Relaxed structures from a DFT study of these cases:
- Mo(CO)6 adsorbed on W(110), with half a layer of O in threefold hollows (2×1)
- the reaction Mo(CO)6 → Mo(CO)5* + CO* on W(110), with half a layer of O in threefold hollows (2×1)

They can include metastable forms and reference structures, such as a clean host or a free molecule. Learned potentials proposed many of the starting structures, and made any amorphous part.

A slab (C6MoO14W64), relaxed in r2SCAN+rVV10 with the first 32 atoms held:
85
Lattice="10.9511 0 0 -3.6504 10.3248 0 0 0 30" pbc="T T F"
W 0.913 1.291 6
W 3.65 1.291 6
W 6.388 1.291 6
W 9.126 1.291 6
W 0 3.872 6
W 2.738 3.872 6
W 5.476 3.872 6
W 8.213 3.872 6
W -0.913 6.453 6
W 1.825 6.453 6
W 4.563 6.453 6
W 7.301 6.453 6
W -1.825 9.034 6
W 0.913 9.034 6
W 3.65 9.034 6
W 6.388 9.034 6
W 0 0 8.235
W 2.738 0 8.235
W 5.476 0 8.235
W 8.213 0 8.235
W -0.913 2.581 8.235
W 1.825 2.581 8.235
W 4.563 2.581 8.235
W 7.301 2.581 8.235
W -1.825 5.162 8.235
W 0.913 5.162 8.235
W 3.65 5.162 8.235
W 6.388 5.162 8.235
W -2.738 7.744 8.235
W 0 7.744 8.235
W 2.738 7.744 8.235
W 5.476 7.744 8.235
W 3.628 1.305 10.434
W 2.721 3.876 10.433
W 1.816 6.464 10.439
W 0.9 9.052 10.433
W 0.884 1.315 10.513
W 6.379 1.294 10.478
W 9.106 1.307 10.475
W -0.019 3.894 10.52
W 5.471 3.873 10.491
W 8.197 3.882 10.499
W -0.918 6.496 10.485
W 4.563 6.451 10.488
W 7.304 6.451 10.501
W 3.643 9.039 10.48
W 6.395 9.036 10.479
W -1.829 9.054 10.499
W 5.383 0.083 12.623
W 4.465 2.655 12.619
W 3.555 5.226 12.626
W 2.636 7.825 12.634
W 10.85 0.097 12.68
W 1.834 2.548 12.703
W 0.948 5.117 12.682
W 9.035 5.268 12.748
W 0.029 7.723 12.668
W 5.429 7.689 12.673
W -0.894 10.294 12.677
W 4.555 10.278 12.688
W 7.31 2.544 12.75
W 9.949 2.615 12.767
W 6.401 5.135 12.817
W 8.091 7.815 12.891
O 6.791 0.834 13.839
O 4.067 8.646 13.835
O 1.385 0.905 13.854
O 5.82 3.382 13.864
O 0.498 3.48 13.896
O -0.284 6.12 13.857
O 4.9 6.066 13.854
O -1.203 8.71 13.897
C 8.621 4.049 14.356
C 7.13 8.607 14.465
O 8.629 2.777 14.573
O 6.687 9.288 15.318
Mo 7.944 5.785 15.477
C 6.175 4.883 15.887
C -1.326 6.9 16.001
O 5.222 4.478 16.375
O -0.491 7.485 16.508
C 8.623 4.571 16.874
C 7.086 6.983 16.882
O 9.046 3.835 17.642
O 6.579 7.571 17.717

A slab (C6MoO14W64), relaxed in r2SCAN+rVV10 with the first 32 atoms held:
85
Lattice="10.9511 0 0 -3.6504 10.3248 0 0 0 30" pbc="T T F"
W 0.913 1.291 6
W 3.65 1.291 6
W 6.388 1.291 6
W 9.126 1.291 6
W 0 3.872 6
W 2.738 3.872 6
W 5.476 3.872 6
W 8.213 3.872 6
W -0.913 6.453 6
W 1.825 6.453 6
W 4.563 6.453 6
W 7.301 6.453 6
W -1.825 9.034 6
W 0.913 9.034 6
W 3.65 9.034 6
W 6.388 9.034 6
W 0 0 8.235
W 2.738 0 8.235
W 5.476 0 8.235
W 8.213 0 8.235
W -0.913 2.581 8.235
W 1.825 2.581 8.235
W 4.563 2.581 8.235
W 7.301 2.581 8.235
W -1.825 5.162 8.235
W 0.913 5.162 8.235
W 3.65 5.162 8.235
W 6.388 5.162 8.235
W -2.738 7.744 8.235
W 0 7.744 8.235
W 2.738 7.744 8.235
W 5.476 7.744 8.235
W 0.902 1.3 10.5
W 3.633 1.302 10.459
W 6.379 1.301 10.5
W 9.108 1.302 10.462
W -0.009 3.882 10.5
W 2.72 3.884 10.46
W 5.465 3.881 10.501
W 8.195 3.883 10.462
W -0.921 6.463 10.501
W 1.807 6.465 10.46
W 4.554 6.463 10.5
W 7.283 6.464 10.461
W -1.834 9.044 10.498
W 0.895 9.045 10.459
W 3.641 9.044 10.5
W 6.37 9.046 10.462
W 5.376 0.084 12.661
W 10.851 0.082 12.665
W 1.84 2.559 12.711
W 7.317 2.556 12.718
W 4.464 2.665 12.664
W 9.939 2.665 12.665
W 0.929 5.138 12.718
W 6.404 5.138 12.718
W 3.553 5.246 12.661
W 9.028 5.244 12.665
W 0.017 7.719 12.717
W 5.492 7.719 12.717
W 2.64 7.828 12.662
W 8.114 7.826 12.66
W -0.897 10.3 12.709
W 4.577 10.3 12.718
O 1.346 0.913 13.857
O 6.807 0.905 13.859
O 0.425 3.488 13.858
O 5.898 3.49 13.857
O -0.491 6.07 13.857
O 4.984 6.07 13.855
O -1.402 8.65 13.859
O 4.074 8.652 13.857
O 3.294 2.418 15.882
O 0.877 8.257 15.963
O 7.323 9.437 15.965
C 3.046 1.483 16.493
C 0.182 8.956 16.542
C -2.677 9.706 16.539
Mo -1.025 10.18 17.666
C 4.25 0.323 18.835
C 1.433 1.05 18.84
C -1.442 8.577 18.887
O 5.148 0.585 19.487
O 0.772 1.712 19.493
O -1.671 7.686 19.561

A slab (C6MoO14W64), relaxed in r2SCAN+rVV10 with the first 32 atoms held:
85
Lattice="10.9511 0 0 -3.6504 10.3248 0 0 0 30" pbc="T T F"
W 0.913 1.291 6
W 3.65 1.291 6
W 6.388 1.291 6
W 9.126 1.291 6
W 0 3.872 6
W 2.738 3.872 6
W 5.476 3.872 6
W 8.213 3.872 6
W -0.913 6.453 6
W 1.825 6.453 6
W 4.563 6.453 6
W 7.301 6.453 6
W -1.825 9.034 6
W 0.913 9.034 6
W 3.65 9.034 6
W 6.388 9.034 6
W 0 0 8.235
W 2.738 0 8.235
W 5.476 0 8.235
W 8.213 0 8.235
W -0.913 2.581 8.235
W 1.825 2.581 8.235
W 4.563 2.581 8.235
W 7.301 2.581 8.235
W -1.825 5.162 8.235
W 0.913 5.162 8.235
W 3.65 5.162 8.235
W 6.388 5.162 8.235
W -2.738 7.744 8.235
W 0 7.744 8.235
W 2.738 7.744 8.235
W 5.476 7.744 8.235
W 3.624 1.289 10.43
W 2.728 3.894 10.444
W 1.813 6.468 10.446
W 0.892 9.034 10.432
W 0.895 1.319 10.501
W 6.37 1.277 10.468
W 9.115 1.292 10.508
W -0.01 3.892 10.518
W 5.475 3.867 10.497
W 8.21 3.864 10.492
W 7.292 6.45 10.467
W -0.907 6.476 10.477
W 4.566 6.456 10.497
W 3.637 9.035 10.489
W -1.85 9.051 10.499
W 6.366 9.051 10.478
W 5.356 0.056 12.611
W 4.46 2.66 12.623
W 2.659 7.832 12.644
W 10.859 0.038 12.748
W 1.84 2.553 12.678
W 0.94 5.145 12.69
W 9.066 5.239 12.674
W 3.588 5.25 12.651
W 0.022 7.704 12.694
W 5.494 7.693 12.711
W 8.152 7.822 12.65
W -0.895 10.296 12.69
W 7.275 2.511 12.752
W 9.932 2.659 12.842
W 6.439 5.158 12.761
W 4.577 10.307 12.802
O 5.78 3.451 13.843
O -1.394 8.635 13.845
O 6.679 0.826 13.864
O 1.472 0.956 13.86
O 0.583 3.554 13.891
O -0.402 6.095 13.88
O 4.989 6.064 13.874
O 4.086 8.576 13.875
C 8.464 3.603 14.167
O 7.928 4.864 14.393
C 9.615 0.38 14.651
O 6.851 9.86 14.861
Mo 8.943 2.118 15.727
C -0.009 2.149 16.105
C 6.905 2.244 16.216
O 1.058 2.198 16.505
O 5.86 2.294 16.659
C 9.167 3.814 16.8
C 8.889 0.852 17.306
O -1.572 4.773 17.383
O 8.848 0.13 18.19

A slab (C6MoO14W64), relaxed in r2SCAN+rVV10 with the first 32 atoms held:
85
Lattice="10.9511 0 0 -3.6504 10.3248 0 0 0 30" pbc="T T F"
W 0.913 1.291 6
W 3.65 1.291 6
W 6.388 1.291 6
W 9.126 1.291 6
W 0 3.872 6
W 2.738 3.872 6
W 5.476 3.872 6
W 8.213 3.872 6
W -0.913 6.453 6
W 1.825 6.453 6
W 4.563 6.453 6
W 7.301 6.453 6
W -1.825 9.034 6
W 0.913 9.034 6
W 3.65 9.034 6
W 6.388 9.034 6
W 0 0 8.235
W 2.738 0 8.235
W 5.476 0 8.235
W 8.213 0 8.235
W -0.913 2.581 8.235
W 1.825 2.581 8.235
W 4.563 2.581 8.235
W 7.301 2.581 8.235
W -1.825 5.162 8.235
W 0.913 5.162 8.235
W 3.65 5.162 8.235
W 6.388 5.162 8.235
W -2.738 7.744 8.235
W 0 7.744 8.235
W 2.738 7.744 8.235
W 5.476 7.744 8.235
W 9.106 1.293 10.438
W 8.186 3.873 10.432
W 7.293 6.474 10.447
W 6.382 9.049 10.443
W 0.909 1.293 10.494
W 3.637 1.306 10.489
W 6.364 1.316 10.502
W -0.025 3.86 10.456
W 2.729 3.875 10.498
W 5.462 3.901 10.502
W -0.916 6.452 10.504
W 1.818 6.457 10.485
W 4.56 6.485 10.498
W -1.817 9.034 10.503
W 0.905 9.033 10.478
W 3.65 9.062 10.482
W 10.857 0.06 12.646
W 9.92 2.655 12.611
W 9.024 5.224 12.638
W 5.418 0.092 12.657
W 1.781 2.522 12.72
W 7.316 2.56 12.697
W 0.88 5.084 12.734
W 6.39 5.126 12.68
W 5.497 7.718 12.69
W 2.668 7.823 12.696
W 8.142 7.831 12.654
W -0.903 10.281 12.734
W 4.595 10.279 12.691
W 3.571 5.271 12.762
W 0.041 7.731 12.772
W 4.411 2.664 12.877
O 6.877 0.889 13.842
O 1.293 0.861 13.865
O 0.341 3.397 13.893
O 6.069 3.531 13.909
O -0.604 6.021 13.852
O 5.129 6.121 13.892
O -1.409 8.632 13.884
O 4.156 8.672 13.88
C 2.077 6.14 14.147
C 4.172 1.277 14.352
O 1.601 7.402 14.442
Mo 2.503 4.428 15.349
O 3.989 0.695 15.366
C 4.273 3.602 15.965
C 0.889 5.16 16.349
C 1.882 2.764 16.388
O 5.206 3.282 16.542
C 3.336 5.737 16.554
O 1.462 1.896 16.994
O 0.039 5.57 16.984
O 3.829 6.53 17.214

A slab (C6MoO14W64), relaxed in r2SCAN+rVV10 with the first 32 atoms held:
85
Lattice="10.9511 0 0 -3.6504 10.3248 0 0 0 30" pbc="T T F"
W 0.913 1.291 6
W 3.65 1.291 6
W 6.388 1.291 6
W 9.126 1.291 6
W 0 3.872 6
W 2.738 3.872 6
W 5.476 3.872 6
W 8.213 3.872 6
W -0.913 6.453 6
W 1.825 6.453 6
W 4.563 6.453 6
W 7.301 6.453 6
W -1.825 9.034 6
W 0.913 9.034 6
W 3.65 9.034 6
W 6.388 9.034 6
W 0 0 8.235
W 2.738 0 8.235
W 5.476 0 8.235
W 8.213 0 8.235
W -0.913 2.581 8.235
W 1.825 2.581 8.235
W 4.563 2.581 8.235
W 7.301 2.581 8.235
W -1.825 5.162 8.235
W 0.913 5.162 8.235
W 3.65 5.162 8.235
W 6.388 5.162 8.235
W -2.738 7.744 8.235
W 0 7.744 8.235
W 2.738 7.744 8.235
W 5.476 7.744 8.235
W 0.902 1.3 10.501
W 3.632 1.303 10.461
W 6.379 1.3 10.5
W 9.108 1.301 10.461
W -0.009 3.882 10.5
W 2.72 3.883 10.461
W 5.466 3.881 10.499
W 8.196 3.883 10.461
W -0.922 6.462 10.501
W 1.807 6.464 10.461
W 4.554 6.463 10.5
W 7.282 6.464 10.459
W -1.834 9.045 10.497
W 0.895 9.046 10.46
W 3.641 9.044 10.5
W 6.37 9.046 10.46
W 5.376 0.084 12.663
W 10.852 0.082 12.666
W 1.841 2.558 12.718
W 7.317 2.556 12.715
W 4.464 2.665 12.664
W 9.941 2.664 12.662
W 0.928 5.139 12.717
W 6.401 5.137 12.714
W 3.551 5.245 12.665
W 9.025 5.243 12.666
W 0.017 7.722 12.715
W 5.493 7.718 12.715
W 2.641 7.828 12.662
W 8.114 7.827 12.654
W -0.898 10.3 12.715
W 4.579 10.299 12.717
O 1.338 0.91 13.858
O 6.81 0.907 13.855
O 0.421 3.49 13.859
O 5.902 3.49 13.856
O -0.487 6.073 13.859
O 4.987 6.07 13.858
O -1.406 8.648 13.858
O 4.075 8.651 13.856
O 8.39 4.844 15.871
O 0.754 8.045 15.992
O 7.21 9.278 15.995
C 8.651 5.754 16.515
C -0.196 7.796 16.577
C 7.905 8.59 16.585
Mo -1.851 7.355 17.711
C -0.685 6.128 18.879
C 7.475 6.917 18.891
C -1.398 8.95 18.929
O -0.042 5.445 19.527
O 6.576 6.676 19.55
O -1.144 9.837 19.6

A slab (C6MoO14W64), relaxed in r2SCAN+rVV10 with the first 32 atoms held:
85
Lattice="10.9511 0 0 -3.6504 10.3248 0 0 0 30" pbc="T T F"
W 0.913 1.291 6
W 3.65 1.291 6
W 6.388 1.291 6
W 9.126 1.291 6
W 0 3.872 6
W 2.738 3.872 6
W 5.476 3.872 6
W 8.213 3.872 6
W -0.913 6.453 6
W 1.825 6.453 6
W 4.563 6.453 6
W 7.301 6.453 6
W -1.825 9.034 6
W 0.913 9.034 6
W 3.65 9.034 6
W 6.388 9.034 6
W 0 0 8.235
W 2.738 0 8.235
W 5.476 0 8.235
W 8.213 0 8.235
W -0.913 2.581 8.235
W 1.825 2.581 8.235
W 4.563 2.581 8.235
W 7.301 2.581 8.235
W -1.825 5.162 8.235
W 0.913 5.162 8.235
W 3.65 5.162 8.235
W 6.388 5.162 8.235
W -2.738 7.744 8.235
W 0 7.744 8.235
W 2.738 7.744 8.235
W 5.476 7.744 8.235
W 9.118 1.291 10.435
W 8.188 3.871 10.424
W 7.281 6.468 10.43
W 6.374 9.045 10.442
W 0.917 1.277 10.496
W 3.628 1.302 10.505
W 6.372 1.311 10.5
W -0.009 3.849 10.454
W 2.729 3.867 10.508
W 5.455 3.895 10.501
W -0.915 6.452 10.489
W 1.821 6.459 10.481
W 4.544 6.473 10.522
W -1.834 9.035 10.491
W 0.89 9.04 10.487
W 3.656 9.063 10.48
W 10.898 0.086 12.646
W 9.93 2.665 12.608
W 9.012 5.238 12.607
W 8.131 7.839 12.634
W 5.468 0.1 12.661
W 7.355 2.557 12.685
W 0.853 5.111 12.708
W 6.402 5.153 12.669
W 5.492 7.716 12.699
W 2.669 7.834 12.679
W 4.613 10.286 12.693
W 1.835 2.569 12.794
W 4.507 2.664 12.755
W 3.546 5.243 12.83
W 0.004 7.698 12.778
W -0.828 10.29 12.867
O 1.294 0.891 13.908
O 6.878 0.91 13.856
O 0.308 3.426 13.935
O 6.104 3.572 13.852
O -0.617 6.005 13.852
O 5.099 6.099 13.907
O -1.493 8.505 13.928
O 4.162 8.683 13.879
C 2.073 6.197 14.121
O 1.608 7.44 14.451
C 0.29 10.202 14.573
C 3.308 3.15 14.657
O 4.247 2.438 14.974
Mo 1.777 4.325 15.27
O 0.775 10.028 15.604
C 3.225 5.083 16.439
C 0.478 5.542 16.382
C 1.412 2.851 16.639
O 4.075 5.49 17.079
O -0.132 6.191 17.086
O 1.243 2.033 17.414

A slab (C6MoO14W64), relaxed in r2SCAN+rVV10 with the first 32 atoms held:
85
Lattice="10.9511 0 0 -3.6504 10.3248 0 0 0 30" pbc="T T F"
W 0.913 1.291 6
W 3.65 1.291 6
W 6.388 1.291 6
W 9.126 1.291 6
W 0 3.872 6
W 2.738 3.872 6
W 5.476 3.872 6
W 8.213 3.872 6
W -0.913 6.453 6
W 1.825 6.453 6
W 4.563 6.453 6
W 7.301 6.453 6
W -1.825 9.034 6
W 0.913 9.034 6
W 3.65 9.034 6
W 6.388 9.034 6
W 0 0 8.235
W 2.738 0 8.235
W 5.476 0 8.235
W 8.213 0 8.235
W -0.913 2.581 8.235
W 1.825 2.581 8.235
W 4.563 2.581 8.235
W 7.301 2.581 8.235
W -1.825 5.162 8.235
W 0.913 5.162 8.235
W 3.65 5.162 8.235
W 6.388 5.162 8.235
W -2.738 7.744 8.235
W 0 7.744 8.235
W 2.738 7.744 8.235
W 5.476 7.744 8.235
W 3.635 1.304 10.444
W 2.723 3.883 10.44
W 1.814 6.467 10.435
W 0.891 9.045 10.427
W 0.892 1.304 10.522
W 6.391 1.295 10.494
W 9.115 1.295 10.506
W -0.017 3.895 10.509
W 5.473 3.877 10.488
W 8.215 3.869 10.48
W -0.909 6.468 10.484
W 4.558 6.463 10.484
W 7.298 6.457 10.47
W 3.639 9.042 10.484
W -1.846 9.053 10.499
W 6.364 9.059 10.485
W 5.366 0.054 12.621
W 4.461 2.669 12.631
W 3.555 5.235 12.646
W 2.637 7.828 12.616
W 1.85 2.561 12.689
W 7.329 2.555 12.745
W 0.941 5.146 12.68
W 6.355 5.114 12.676
W 0.013 7.706 12.68
W 5.481 7.714 12.707
W 8.119 7.845 12.651
W -0.891 10.295 12.686
W 10.846 0.08 12.789
W 9.951 2.646 12.758
W 9.015 5.242 12.794
W 4.57 10.296 12.793
O 6.666 0.904 13.829
O 5.885 3.471 13.844
O 4.975 6.062 13.839
O 4.043 8.569 13.849
O -1.36 8.654 13.838
O 1.449 0.936 13.869
O 0.513 3.546 13.856
O -0.32 6.093 13.892
C 8.055 5.795 14.473
Mo 9.477 1.018 15.503
O 7.635 6.073 15.519
C 7.046 9.715 15.678
C 0.176 2.168 15.945
C 8.213 2.6 15.895
C 4.181 10.178 15.871
O 7.711 8.857 16.045
O 3.301 9.621 16.341
O 1.059 2.696 16.437
O 7.504 3.372 16.351
C 9.536 0.882 17.49
O 9.587 0.785 18.627

A slab (C6MoO14W64), relaxed in r2SCAN+rVV10 with the first 32 atoms held:
85
Lattice="10.9511 0 0 -3.6504 10.3248 0 0 0 30" pbc="T T F"
W 0.913 1.291 6
W 3.65 1.291 6
W 6.388 1.291 6
W 9.126 1.291 6
W 0 3.872 6
W 2.738 3.872 6
W 5.476 3.872 6
W 8.213 3.872 6
W -0.913 6.453 6
W 1.825 6.453 6
W 4.563 6.453 6
W 7.301 6.453 6
W -1.825 9.034 6
W 0.913 9.034 6
W 3.65 9.034 6
W 6.388 9.034 6
W 0 0 8.235
W 2.738 0 8.235
W 5.476 0 8.235
W 8.213 0 8.235
W -0.913 2.581 8.235
W 1.825 2.581 8.235
W 4.563 2.581 8.235
W 7.301 2.581 8.235
W -1.825 5.162 8.235
W 0.913 5.162 8.235
W 3.65 5.162 8.235
W 6.388 5.162 8.235
W -2.738 7.744 8.235
W 0 7.744 8.235
W 2.738 7.744 8.235
W 5.476 7.744 8.235
W 3.633 1.299 10.444
W 2.709 3.869 10.439
W 0.904 9.052 10.446
W 0.894 1.303 10.499
W 6.381 1.292 10.493
W 9.107 1.301 10.467
W -0.029 3.888 10.512
W 5.452 3.865 10.469
W 8.192 3.88 10.481
W -0.921 6.476 10.508
W 1.813 6.462 10.453
W 4.558 6.452 10.501
W 7.297 6.457 10.487
W 3.652 9.035 10.499
W 6.379 9.034 10.474
W -1.816 9.061 10.479
W 4.448 2.648 12.62
W 3.543 5.226 12.647
W 5.394 0.067 12.653
W 10.877 0.102 12.654
W 7.32 2.548 12.725
W 1.843 2.557 12.707
W 9.946 2.684 12.696
W 0.922 5.135 12.698
W 6.343 5.081 12.712
W 0.028 7.736 12.685
W 2.679 7.834 12.65
W 8.153 7.827 12.684
W -0.895 10.294 12.701
W 4.601 10.282 12.726
W 9.002 5.254 12.811
W 5.531 7.722 12.772
O 6.811 0.878 13.841
O 5.862 3.41 13.847
O 1.335 0.907 13.85
O 0.453 3.478 13.866
O 4.876 6.014 13.85
O -0.344 6.143 13.871
O -1.314 8.684 13.883
O 4.082 8.653 13.88
C 7.612 6.098 14.184
O 7.035 7.359 14.381
C 8.474 2.867 15.848
O 8.67 1.746 16
Mo 8.309 4.912 16.045
C -0.595 4.953 16.188
C 6.259 4.802 16.3
O 0.519 4.985 16.433
O 5.158 4.708 16.575
C 8.426 6.864 16.682
O -2.395 7.912 17.11
C 8.337 4.485 17.993
O 8.327 4.269 19.118
